DFT results

formula; space group; method; DOS at EF [per eV per atom]
monoclinic Ca3Mg2Al4; C2/m, no. 12; r²SCAN; 0.33
monoclinic CaAu6Sb2; C2/m, no. 12; r²SCAN; 0.32
orthorhombic La3Au2Zn3; Cmcm, no. 63; r²SCAN; 0.79
tetragonal WCo4Ni15; P4/mmm, no. 123; r²SCAN; 1.07
rhombohedral Ca3Rh8In; R3m, no. 160; r²SCAN; 0.89
tetragonal MnAu3Zn2; P4/mmm, no. 123; r²SCAN; 0.29
tetragonal Ti4VSiSb2; I4/mcm, no. 140; r²SCAN; 0.80
monoclinic Ag2ZnSnTe3S; Cm, no. 8; r2SCAN+rVV10; 0.006
Y2NiSn; P21/m; r²SCAN; 0.36
Hf2RhGa2; P4/mbm; r²SCAN; 0.42
orthorhombic Ti3CSb; Cmcm, no. 63; r²SCAN; 0.56
Sr2Ir4InSb3; P-4m2; r²SCAN; 0.48